First-principles data

Rh replacing Hf at the I2 fault, (0001) plane, in Hf (P63/mmc, No. 194) was studied in PBEsol on r2SCAN geometries (remark: not checked against measurements; a lower structure may be missing), where its segregation energy (on the site nearest the fault plane, negative if bound) equals -0.033 eV and its segregation energy (on the lowest site near the fault, negative if bound) equals -0.170 eV.
Within r2SCAN+rVV10 on rescaled rev-vdW-DF2 geometries, one Nb atom in Ti(0001) (substitutional site, top surface layer) (remark: the same calculation in rev-vdW-DF2 missed its lab check on pure metals; magnetic, but relaxed without spin; reference state: magnetic, but relaxed without spin) is found to have a segregation energy (from the like site 4.5 Å deep, negative if this site is favored) of -0.05 eV.
Substitutional Os solute on the Ru site at a coherent (10-11) twin boundary in Ru (P63/mmc, No. 194) was studied in RPBE on r2SCAN geometries (remark: not checked against measurements), where its segregation energy (on the tighter site in the fault plane, negative if bound) equals 0.010 eV.
Rh replacing one Si atom at a depth of 0.6 Å in Ni-terminated δ-Ni2Si(100) (axes chosen so that b < a < c) was studied in RPBE on rescaled rev-vdW-DF2 geometries (remark: the same calculation in rev-vdW-DF2 missed its lab check on pure metals), where its segregation energy (from the like site 3.5 Å deep, negative if this site is favored) equals -0.18 eV.